Computed values

According to SG4, ZnMoN2 (zinc molybdenum nitride) [P63/mmc] (remark: doubtful: the gap is so narrow that the bands may be inverted) has an electron effective mass m* of 0.51 m0.

At the r2SCAN+rVV10 level, MnPd2O6 (manganese palladium oxide) [P-31m] shows an electron effective mass m* of 0.71 m0.

At the r2SCAN+D3(BJ) level, an ultrathin sheet of Mg2NiBr6 (magnesium nickel bromide) [C2/m] (2 layers) shows an electron effective mass m* of 2.20 m0.

At the SCAN level, Na2MnBr2Cl2 [Pmm2] (remark: doubtful) shows an electron effective mass m* of 2.22 m0.

At the GGA-PBEsol level, Zr8PdPt7Sn2Ge2Si4 [Cm] shows an electron effective mass m* of 0.97 m0.

At the HSE level, RbKSe5 (rubidium potassium selenide) [Cm] shows an electron effective mass m* of 0.65 m0.

According to r²SCAN, ZrHf2S6 [P-31m] has an electron effective mass m* of 0.64 m0.

According to HSE03+SOC, CuBSTe [I212121] has an electron effective mass m* of 0.37 m0.